DFT results

Crystal & Symmetry & Theory & Result \\
\hline
Ba3 Ge4 & Immm & r²SCAN+rVV10 & weighted surface energy of the Wulff shape 0.49 J/m²; flatness of the crystal's equilibrium form 1.12; elongation of the Wulff shape 1.29; sphericity of the Wulff shape 0.87; 5 nm particle formation energy -0.541 eV per atom \\
Ta$_{2}$O$_{5}$ (tantalum(V) oxide) & P2/m & r²SCAN & weighted surface energy of the Wulff shape 0.89 J/m²; proportion of the equilibrium particle surface occupied by the dominant facet type 36 %; flatness of the crystal's equilibrium form 1.48; elongation of the Wulff shape 1.64; sphericity of the Wulff shape 0.85; 5 nm particle formation energy -2.954 eV per atom \\